Simulation summary

Q: What does HSE06 give for HgGe(BO3)2 (space group R-3)?
A: The computed band gap is 3.92 eV.

Task: estimate the the Bethe-Salpeter equation (on r²SCAN's bands, from HSE06's gap) result for Bi6MoO12 (space group R-3) (gap: HSE06).
Answer: photon energy of the first bright exciton (counted from HSE06's gap) 2.76 eV

Q: What does r²SCAN+rVV10 give for UNbVO8 (space group P-1)?
A: The computed least direct gap is 1.48 eV.

Q: What does r²SCAN+rVV10 give for Lu2AsO4(N3) (space group P-1) (remark: without LO-TO splitting)?
A: The top optical phonon is 2239 cm⁻¹.

Task: estimate the r²SCAN+rVV10 result for chalcopyrite-type zinc tin antimonide.
Answer: energy of formation -0.08 eV per atom

Q: What does r²SCAN, of the electrons alone give for germanium(II) iodide (space group R-3m)?
A: The refractive index is 2.631 and the birefringence is 0.618.

Q: What does r²SCAN+rVV10 give for Li10AuN3 (space group P-6m2)?
A: The volume is 12.5 Å³ per atom.

Q: What does r²SCAN+rVV10 give for Tl2MgF4 (space group I4/mmm)?
A: The net moment is 0.00 μB per atom.

Q: What does rev-vdW-DF2 give for KCuO (space group Cmcm)?
A: The energy of formation is -1.06 eV per atom.

Task: estimate the HSE06 result for BiIBrCl (space group Pnma).
Answer: computed band gap 3.14 eV

Task: estimate the r2SCAN result for CaCu2S2 (space group P-3m1).
Answer: volume 17.1 Å³ per atom

Q: What does r2SCAN give for PMW (space group R-3)?
A: The energy of formation is -2.09 eV per atom.

Q: What does PBEsol give for MgZnP2 (space group P4/mmm)?
A: The computed band gap is 0.00 eV.

Task: estimate the HSE06 result for magnesium orthogermanate (space group Imma).
Answer: net moment 0.00 μB per atom

Task: estimate the r2SCAN result for Li2MgTiO4 (space group C2).
Answer: net moment 0.00 μB per atom

Task: estimate the r2SCAN result for wolframite-type MgMoO4 (space group P2/c).
Answer: net moment 0.00 μB per atom

Task: estimate the r2SCAN result for SrSnF4 (space group P4/nmm).
Answer: energy of formation -3.31 eV per atom

Q: What does r²SCAN+rVV10 give for Pb2GeS4 (space group C2/c)?
A: The net moment is 0.00 μB per atom.

Q: What does PBE give for MnOsB4 (space group P-6m2)?
A: The energy of formation is -0.32 eV per atom.

Task: estimate the r²SCAN+U result for A-site-ordered perovskite CaCu3Mn4O12.
Answer: density 5.72 g/cm³ and energy above competing phases 1 meV/atom

Task: estimate the r2SCAN result for silver vanadium trioxide (space group R-3).
Answer: net moment 0.00 μB per atom

Task: estimate the r2SCAN result for Nd4Cu3As8 (space group P-42m) (remark: 4f levels left out).
Answer: computed band gap 0.00 eV

Q: What does r2SCAN give for YSnGe (space group Cmcm)?
A: The net moment is 0.00 μB per atom.

Q: What does HSE06 give for Li3Ca2Cl7 (space group P-1)?
A: The computed band gap is 7.13 eV.

Q: What does r2SCAN give for beta′-MgAg?
A: The width of the hyperbolic range of photon energy is 0.00 eV, the chroma C* is 9, the lightness L* is 89, the redness a* is -6, the yellowness b* is -6 and the least plasma energy over polarisations is 8.62 eV.

Task: estimate the r2SCAN result for Lu2NiZn (space group Fm-3m).
Answer: share of sunlight that a flat surface absorbs 39 %, plasmonic quality −ε1/ε2 at 633 nm 0.06, reflectance at 633 nm 38 %, transmittance of daylight through a film 10 nm thick 44 %, contrast of the reflectance between polarisations at 633 nm 0 points and mean ε2 of the transitions between bands from 800 to 2500 nm 31.4

Q: What does r2SCAN give for Li2LaSbS4 (space group C2)?
A: The density is 3.71 g/cm³, the energy above competing phases is 30 meV/atom and the cohesive energy is 4.11 eV/atom.

Task: estimate the r²SCAN, from the optical spectrum result for Li7Ge2 (space group Cmmm).
Answer: plasma energy of the free electrons 2.47 eV

Q: What does r²SCAN+rVV10 give for cesium tetrahydridoborate (space group P42/nmc)?
A: The net moment is 0.00 μB per atom.

Task: estimate the r2SCAN result for Ru2HfAl (space group Fm-3m).
Answer: volume 15.1 Å³ per atom

Q: What does r²SCAN+rVV10 give for Ba2CaTeO6 (space group Fm-3m)?
A: The energy of formation is -2.71 eV per atom.

Q: What does r2SCAN give for TiRh3H (space group Pm-3m)?
A: The energy of formation is -0.57 eV per atom.